compound	symmetry	case	method	remark	result
Ti5In2Sb	I4/mmm	(100) surface, film 4.1 angstroms in thickness	WC	doubtful: it includes the strain energy of another functional's geometry	specific surface energy 1.57 J m⁻²
Cu2HgSnSe3S	Cm	-	PBEsol	-	ΔH_mix relative to Cu2HgSnSe4 (I-42m) and Cu2HgSnS4 (I-42m) 1.569 meV atom⁻¹
Zr4Rh4Sb3As	P-43m	-	GAM	-	calculated energy band gap 0.99 eV
Zr8NO3	C2/m	-	rMS-RPBEl	-	DOS near E_F (about ±0.4 eV) 0.458 states/eV per atom
Fe2PdAl2B2	Cmmm	(100) surface, film 5.8 angstroms in thickness	HSE06	-	calculated energy band gap 0.00 eV
RuSeTe	P213	(001) surface, film 6.2 angstroms in thickness	HSE06	-	ionization potential 5.39 eV
SrCa3Rh	P-1	(001) surface, film 7.0 angstroms in thickness	r2SCAN	-	DOS near E_F (about ±0.2 eV) 0.705 states/eV per atom
BaLaAu4	P6/mmm	-	PBEsol	-	formation enthalpy -0.74 eV per atom
Sc3Pd2	P4/mbm	(100) surface, 7.3 Å film	r2SCAN	-	specific surface energy 1.52 J m⁻²
In6AlP2As5	Cm	neutral In-site vacancy (V_In) (site 3 of 6), 42-atom supercell, referenced to the pure elements	r2SCAN	doubtful	E_form 3.90 eV
Cd2OS	I-42d	-	PBEsol	-	B_0 81 GPa
fluorite NpO2	-	(110) surface, film 3.8 angstroms in thickness	PBEsol+U	doubtful: it includes the strain energy of another functional's geometry	specific surface energy 1.17 J m⁻²
HgPH3	P21/m	two-dimensional (2D) nanosheet, 3 ML	HSE06	-	calculated energy band gap 2.35 eV
Nb2Sn	I4/mmm	(001) surface, film 18.1 angstroms in thickness	r2SCAN	-	DOS near E_F (about ±0.2 eV) 0.801 states/eV per atom
SrCaPtAu	F-43m	(110) surface, film 5.1 angstroms in thickness	r2SCAN+rVV10	doubtful	DOS near E_F (about ±0.2 eV) 0.433 states/eV per atom
FrYS2	R-3m	-	HSE06	-	B_0 44 GPa